First-principles data

Q: What does optB88-vdW give for BiLaLi2Te4 (space group #10)?
A: The calculated band gap is 1.15 eV.

Q: What does HSE give for HgZn3SeTe3 (space group P3m1)?
A: The calculated band gap is 0.70 eV.

Q: What does HISS give for ordered Mg0.5Cd0.5Ga2O4 (space group #216) (lattice parameters set to MgCdIn4O8 values)?
A: The calculated band gap is 3.62 eV.

Task: estimate the mBEEF result for BaIrO2 (space group #63).
Answer: calculated band gap 0.00 eV

Q: What does HSE give for Al2Rh (space group #47)?
A: The calculated band gap is 0.00 eV.

Q: What does LDA give for Bi2S2Se (space group R-3m) (+1.6% uniaxial strain along [1-100], other dimensions held)?
A: The calculated band gap is 0.63 eV.

Q: What does HSE give for CoFe2Ge (space group #123) (+1% biaxial strain parallel to (100), zero out-of-plane strain)?
A: The calculated band gap is 0.00 eV.

Q: What does HSE give for Mg2Cd3S5 (space group R-3m)?
A: The calculated band gap is 2.05 eV.